First-principles data

We ran WC on Ti2SnO6 (P-31m, no. 162) and found that its theoretical smallest direct gap is 2.425 eV.
When a (11-20)-oriented surface of LiN3 (R-3m, no. 166) (d_slab = 9.7 Å) is calculated with sX-LDA, the theoretical smallest direct gap is 4.363 eV.